DFT results

When the reaction aniline → NHPh* + H* (by N-H scission) on hydroxylated monoclinic ZrO2(-111), with 4.5 bridging OH per nm² (1.33 nm² cell) is calculated with r2SCAN+rVV10, the transition-state Bader charge of the reacting Zr atom is 2.68 e, the transition-state Bader charge of the reacting O atom is -1.26 e, the transition-state Bader charge of the reacting N atom is -1.28 e and the transition-state Bader charge of the reacting H atom is 0.59 e.